DFT results

| Formula | Space group | Method | Result |
|---|---|---|---|
| GeHfV | P4/nmm, No. 129 | r²SCAN | rms atomic displacement of hafnium per Cartesian direction at 0 K 0.029 Å; rms atomic displacement of vanadium per Cartesian direction at 0 K 0.039 Å; rms atomic displacement of germanium per Cartesian direction at 0 K 0.035 Å |
| Ag3F4 | P6_3/m, No. 176 | r²SCAN | average on-site force constant of Ag 97 N/m; average on-site force constant of F 49 N/m |